At the DFT (PBEsol) level, ZnHgF3 (R-3c) shows a mass per unit volume of 8.104 g/cc, an avg. NN distance r_NN of 2.151 Å, a unit-cell parameter a of 5.737 Å, a c-axis length of 13.93 Å and a mean bond length between the Zn site and its 6 nearest neighbours of 2.042 Å.

At the SevenNet-0 (machine-learned potential) level, NaLiNb2O6 (#155) (remark: without LO-TO splitting) shows a maximum zone-center phonon frequency (no LO-TO splitting) of 861 cm-1.

According to r2SCAN+rVV10, ZrTiCo2P2 (#115) has a directionally averaged hole effective mass (harmonic mean) of 1.053 m_0.

At the DFT (PBE) level, CoNiB2 (#31) (uniaxially strained by -1.5% along [100]) shows a unit-cell parameter a of 2.939 Å, a b-axis lattice constant of 5.468 Å, a c-axis length of 3.929 Å, a mass per unit volume of 7.323 g/cc, an avg. NN distance r_NN of 1.951 Å and a minimum distance from Co to its nearest neighbors of 2.093 Å.

According to DFT (PBEsol), ordered AlSb0.25P0.75 (#215) (uniaxially strained by +1% along [001]) has a mass per unit volume of 2.971 g/cc, an avg. NN distance r_NN of 2.427 Å, a minimum distance from Sb to its nearest neighbors of 2.575 Å, a maximum first-shell Sb–neighbour separation r_max of 2.575 Å and a ⟨ε_⊥⟩ of -0.334 %.

At the GFN1-xTB (tight binding) level, ordered Sn0.25Si0.75 (#42) ((010) in-plane biaxial strain of -1.5%) shows a strain energy E_s of 3.846 meV atom⁻¹ and a mean in-plane stress (negative in compression) of -1.615 GPa.

According to DFT (PBE), antiperovskite Co3InN (uniaxially strained by +2% along [111]) has a net spin moment of 0.58 μB/atom.

According to PET-OMat-S (machine-learned potential), TiW3N2 (#44) has an enthalpy of formation of -0.43 eV per atom.